Simulation summary

Cl at the Σ7 symmetric tilt GB with (321) boundary plane and [-111] rotation axis in fcc Cu, Cu substitutional site, 0.7 Å off the boundary plane, 1 solute/0.96 nm²
functional: r2SCAN
remark: this method missed its lab check
ΔE_seg (bulk Cu substitutional reference, negative = exothermic segregation): -0.93 eV